Calculated properties

## MgZn3Se3Te (11-20) (R3m, No. 160), 8.2 Å slab
DFT-PBEsol results
γ_surf: 0.37 J/m2

## RuIrNi2Al4 (R-3m), (11-20) surface, 4.1 Å film
MACE-MPA-0 (machine-learned potential) results
γ_surf: 1.77 J/m2

## B2 SmRh (110), 4.8 Å slab
DFT-PBEsol results
γ_surf: 0.94 J/m2

## VCr8 (110) (I4/mmm, No. 139), 12.0 Å slab
rMS-RPBEl results
remark: doubtful: it includes the strain energy of another functional's geometry
γ_surf: 3.44 J/m2